Ti2Nb5 [I4/mmm, tetragonal] | r²SCAN | mean Bader basin volume (Ti): 14.5 Å³ | mean Bader basin volume (Nb): 19.2 Å³
Mg2Ir2Ga [Immm, orthorhombic] | r²SCAN | mean Bader basin volume (Mg): 5.8 Å³ | mean Bader basin volume (Ir): 28.8 Å³ | mean Bader basin volume (Ga): 14.9 Å³
Li2CuCo(PO4)2 [P21/m] | r2SCAN+U | mean Bader basin volume (Li): 3.1 Å³ | mean Bader basin volume (Cu): 9.4 Å³ | mean Bader basin volume (Co): 9.6 Å³ | mean Bader basin volume (P): 2.8 Å³ | mean Bader basin volume (O): 13.8 Å³
MgPd2Al [Fm-3m, cubic] | r²SCAN | mean Bader basin volume (Mg): 5.1 Å³ | mean Bader basin volume (Pd): 22.9 Å³ | mean Bader basin volume (Al): 8.3 Å³